Computed values

[optB88-vdW] W2Zr2Se3Te5 (P3m1): theoretical VBM–CBM gap = 0.0 eV
[PBEsol+DMFT] Al₆Ru₂Ta (Fmmm, No. 69): theoretical VBM–CBM gap = 0.0 eV